First-principles data

crystal, case, functional, remark, point-defect segregation energy from bulk Al3Sc (negative if exothermic) [eV]
diffusion of the pair of substitutional Cl and a vacancy on Al sites along the coincidence interface of Al3Sc(111) with Ru(0001), "matched at 3:13 surface cells, rotated by 16.1°, Ru strained by 2.7% and 2.7%", DFT-r2SCAN, this method missed its lab check; an idealized interface, -1.27